DFT results

Li3AlP2 (I-42d) by r2SCAN => electronic part of the relative permittivity at the r²SCAN level 6.56
CaGa2Se4 (Cccm) by r2SCAN => electronic part of the relative permittivity at the r²SCAN level 6.34
Sr3Sc3(BO3)5 (R3) by r2SCAN => electronic part of the relative permittivity at the r²SCAN level 3.30
Na2S3O10 (C2) by r2SCAN => electronic part of the relative permittivity at the r²SCAN level 1.94
SrAlPbH (P3m1) by r2SCAN => electronic part of the relative permittivity at the r²SCAN level 14.15
PaOF3 (Cc) by r2SCAN => electronic part of the relative permittivity at the r²SCAN level 3.88
MgGeP2 (I-42d) by r2SCAN => electronic part of the relative permittivity at the r²SCAN level 8.36
perovskite CaSnO3 by r2SCAN => electronic part of the relative permittivity at the r²SCAN level 3.94
MgSn(BO3)2 (R-3c) by r2SCAN => electronic part of the relative permittivity at the r²SCAN level 3.12
NaNO2 (P-42_1m) by r2SCAN => electronic part of the relative permittivity at the r²SCAN level 2.02
MgHfN2 (I4_1/amd) by r2SCAN => electronic part of the relative permittivity at the r²SCAN level 7.44
Mg3PoSe2 (Cmc2_1) by r2SCAN => electronic part of the relative permittivity at the r²SCAN level 4.92
SrBi2O6 (P-31m) by r2SCAN => electronic part of the relative permittivity at the r²SCAN level 4.05
Be4OF6 (P6_3mc) by r2SCAN => electronic part of the relative permittivity at the r²SCAN level 1.93
Na2BeSiO4 (Pc) by r2SCAN => electronic part of the relative permittivity at the r²SCAN level 2.51
Li2MgTiO4 (P4_122) by r2SCAN => electronic part of the relative permittivity at the r²SCAN level 3.98